Computed values

Q: What does DFT-LDA give for the (001) surface of monoclinic HfO2 in P21/c (7.8 Å film) (remark: doubtful: the cells may differ in a second way, such as a distortion that only some of them made, so their differences needn't come from the stated change)?
A: The CBM depth below vacuum is 3.47 eV.
As measured, HfO2 (phase not stated) has an electron affinity of 2.5 eV.

Task: estimate the DFT-LDA result for a freestanding sheet of ordered In0.75Ga0.25Se0.75S0.25 in No. 6 (1-layer slab) (remark: doubtful).
Answer: CBM depth below vacuum 4.62 eV

Q: What does DFT (PBE) give for the (110) face of periclase (MgO) (6.0 Å thin film)?
A: The CBM depth below vacuum is 2.80 eV.
In the lab, MgO (rocksalt, Fm-3m) shows an electron affinity of 0.85 eV (300 K).

Task: estimate the PBE+D3 result for a freestanding sheet of CuI in No. 156 (layer count 2).
Answer: CBM depth below vacuum 2.66 eV
As measured, CuI (F-43m) has an electron affinity of 3 eV.

Task: estimate the DFT (PBEsol) result for a (001)-oriented rock-salt LiCl surface in No. 225 (5.1 Å thin film).
Answer: CBM depth below vacuum 1.31 eV

Q: What does DFT-LDA give for a sheet of 6R-PbI2 in R-3m (1 layer)?
A: The CBM depth below vacuum is 4.19 eV.

Q: What does TPSS give for a (11-20)-oriented ordered Si0.5Ge0.5 surface in No. 156 (7.9-Å-thick slab passivated with hydrogen)?
A: The CBM depth below vacuum is 3.39 eV.

Q: What does DFT (PBE) give for a freestanding sheet of WSSe (remark: doubtful)?
A: The CBM depth below vacuum is 3.36 eV.

Task: estimate the DFT-LDA result for a freestanding sheet of MoSeS in No. 12 (1-layer slab).
Answer: CBM depth below vacuum 4.31 eV

Q: What does WC give for a (11-20)-oriented HfSiC2 surface in No. 156 (6.7 Å thin film)?
A: The CBM depth below vacuum is 2.66 eV.

Task: estimate the DFT (PBE) result for a (11-20)-oriented SnSi2 surface in No. 156 (4.1-Å-thick slab passivated with hydrogen).
Answer: CBM depth below vacuum 2.89 eV

Q: What does HSEsol give for a (11-20)-oriented In2AlAs3 surface in No. 156 (4.3 Å thin film)?
A: The CBM depth below vacuum is 3.45 eV.

Q: What does LAK give for a (100)-oriented Al6P3As2Sb surface in No. 5 (18.0 Å thin film)?
A: The CBM depth below vacuum is 4.23 eV.

Task: estimate the HSE06 hybrid DFT result for a (11-20)-oriented ordered In0.2Ga0.6Al0.2P surface in No. 160 (3.9 Å thin film).
Answer: CBM depth below vacuum 3.43 eV

Q: What does HSE06@PBE give for the (110) surface of AgO4I in I-42m (3.7 Å film)?
A: The CBM depth below vacuum is 5.48 eV.

Task: estimate the DFT (PBEsol) result for a (001)-oriented pyrite-type MgF2 surface (10.0 Å thin film).
Answer: CBM depth below vacuum 2.91 eV

Q: What does HSE06@PBE give for a (11-20)-oriented ordered Mg0.75Hg0.25S0.25Te0.75 surface in No. 156 (8.9 Å thin film)?
A: The CBM depth below vacuum is 3.45 eV.

Q: What does DFT (PBEsol) give for a (110)-oriented ordered Hf0.5Zr0.5O2 surface in No. 88 (7.1 Å thin film)?
A: The CBM depth below vacuum is 2.22 eV.

Q: What does DFT (PBE) give for neutral antisite Sb on the Bi sublattice (SbBi) (next to 1 Se and 5 Te) in a sheet of Bi3SbSeSTe4 (supercell of 20 atoms) (remark: doubtful)?
A: The CBM depth below vacuum is 4.44 eV.

Q: What does r2SCAN meta-GGA give for a (001)-oriented cristobalite-type GeO2 surface in No. 92 (9.1 Å thin film)?
A: The CBM depth below vacuum is 5.92 eV.

Task: estimate the HSE06+D3(BJ) result for the (110) surface of LiGe2N3 in Cmc21 (14.3 Å film).
Answer: CBM depth below vacuum 2.62 eV

Q: What does r2SCAN meta-GGA give for the (100) surface of Pb4Se3Te in C2/m (21.4 Å film)?
A: The CBM depth below vacuum is 4.46 eV.

Q: What does DFT (PBEsol) give for a (010)-oriented ordered TaAs0.5P0.5 surface in No. 44 (3.4 Å thin film)?
A: The CBM depth below vacuum is 4.82 eV.

Task: estimate the RPBE+D3 result for a (100)-cut slab of Ga2O3 (around 12 Å in thickness).
Answer: CBM depth below vacuum 4.78 eV